Computed values

[LAK on r2SCAN geometries] InGaZnO4 in the amorphous state, Ga atom (bonded to 4 O; 3.72 Å from the defect) at an O vacancy holding one H (charge +1; as H on metal; the missing O was bonded to 1 Ga and 2 Zn; nearest metals Zn at 1.8 Å, Zn at 2.6 Å, Ga at 3.5 Å, Zn at 3.6 Å and Zn at 3.6 Å) (remark: such values missed their lab check; a learned potential made the glass; includes a lasting rearrangement of the glass; the sign means little, as η is near 1): quadrupole coupling C_Q of ⁷¹Ga = -6.2 MHz